Simulation summary

Q: What does rVV10 give for the neutral H interstitial in V2NbMoTe8 [No. 25] (24-atom supercell)?
A: The density of states N(E) averaged over approximately EF ± 0.4 eV is 0.488 states/eV per atom, the spin polarization P close to the Fermi level is -5.23 %, the net spin magnetic moment per cell is 3.55 μ_B and the maximum atom-resolved spin moment is 1.027 μ_B.

Task: estimate the PBEsol+DMFT result for a neutral Li interstitial in LiCrS2 [C2/m] (32-atom cell).
Answer: maximum long-time d-shell magnetic moment in the paramagnetic phase 3.070 μ_B and maximum instantaneous local moment of a d shell 3.292 μ_B

Task: estimate the PBEsol result for Au6CuIn3 [No. 148].
Answer: density of states N(E) averaged over approximately EF ± 0.4 eV 0.310 states/eV per atom

Q: What does HSE06 give for the (010) surface of NaAuI3 [No. 12] (8.1 Å slab)?
A: The computed E_gap is 1.8 eV.

Task: estimate the r²SCAN result for Rh2ZnGe [No. 123].
Answer: mean atomic volume 14 Å³ per atom

Task: estimate the PBEsol result for a neutral Si vacancy defect in Ir2PdSi2 [No. 127] (40-atom supercell).
Answer: density of states N(E) averaged over approximately EF ± 0.4 eV 0.396 states/eV per atom

Task: estimate the PBEsol result for the (001) surface of YMoO3 [No. 62] (10.4 Å slab) (remark: not the ground state; doubtful).
Answer: spin polarization P close to the Fermi level -20.38 %

Q: What does SevenNet-0 (machine-learned potential) give for Mo8Co3Ir5 [No. 42]?
A: The bulk elastic modulus is 246 GPa.

Task: estimate the r²SCAN result for Na2PtS2 [Cmc21].
Answer: computed direct band gap 1.923 eV

Q: What does HSE06 give for a neutral Cu vacancy in RbNaCuP [P21/m] (32-atom cell)?
A: The computed maximum gap around the Fermi energy is 0.904 eV, the computed ε(lowest unoccupied) − ε(highest occupied) is 0.046 eV, the net spin magnetic moment per cell is 1 μ_B and the maximum atom-resolved spin moment is 0.172 μ_B.

Q: What does LDA give for CaHgSn [P63mc] (remark: doubtful: it includes the strain energy of another functional's geometry)?
A: The enthalpy of formation is -0.6 eV per atom.

Task: estimate the N12 result for neutral antisite W on the Ta sublattice in TaW2Mo [No. 71] (36-atom supercell).
Answer: density of states N(E) averaged over approximately EF ± 0.4 eV 0.442 states/eV per atom

Task: estimate the r²SCAN result for a neutral Ni vacancy defect in MoNiB2 [No. 62] (32-atom supercell).
Answer: average outward relaxation of the first-neighbor shell around the defect -0.051 angstrom and largest host-atom relaxation distance 0.107 angstrom

In the lab, bulk RhBi2 (phase not stated) shows a band gap of 0 eV (a metal, no gap).
Q: What does HSE06 give for the (001) surface of RhBi2 [P21/c] (9.3 Å film)?
A: The computed E_gap is 0.0 eV.

Q: What does r²SCAN give for a substitutional Tl impurity at the In site in Ir5InAl4 [No. 123] (1 out of 4)?
A: The density of states N(E) averaged over approximately EF ± 0.4 eV is 0.212 states/eV per atom.

Task: estimate the rVV10 result for a 2D sheet of CrPO5 [No. 85] (2L).
Answer: magnetization M 0.1 μB per atom